Task: estimate the r²SCAN result for a dilute Sr solute in Ta4Nb2C5 (C2/m).
Answer: Sr solution energy E_sol 2.92 eV, strontium solution energy E_sol at saturation 2.92 eV and ΔV_rel(Sr) 9.8 Å³

Q: What does r²SCAN give for Sr at infinite dilution in Hf4SiC2 (Cmcm, No. 63)?
A: The Sr solution energy E_sol is 3.00 eV, the strontium solution energy E_sol at saturation is 3.03 eV and the ΔV_rel(Sr) is 13.7 Å³.

Task: estimate the r²SCAN result for Sr at infinite dilution in HfTa2N (P4/nmm, No. 129).
Answer: Sr solution energy E_sol 2.09 eV, strontium solution energy E_sol at saturation 2.09 eV and ΔV_rel(Sr) 9.1 Å³

Task: estimate the r²SCAN result for Sr at infinite dilution in HfNbC (Pmn2_1, No. 31).
Answer: Sr solution energy E_sol 4.10 eV, strontium solution energy E_sol at saturation 4.10 eV and ΔV_rel(Sr) 8.8 Å³

Q: What does r²SCAN give for Sr at infinite dilution in Hf4TaN4 (I4/m, No. 87)?
A: The Sr solution energy E_sol is 2.52 eV, the strontium solution energy E_sol at saturation is 2.52 eV and the ΔV_rel(Sr) is 8.1 Å³.

Q: What does r²SCAN give for Sr at infinite dilution in NbRe (Cmmm, No. 65)?
A: The Sr solution energy E_sol is 4.84 eV, the strontium solution energy E_sol at saturation is 4.84 eV and the ΔV_rel(Sr) is 6.8 Å³.

Q: What does r²SCAN give for Sr at infinite dilution in HfTa5C5 (C2/m, No. 12)?
A: The Sr solution energy E_sol is 3.17 eV, the strontium solution energy E_sol at saturation is 3.17 eV and the ΔV_rel(Sr) is 11.9 Å³.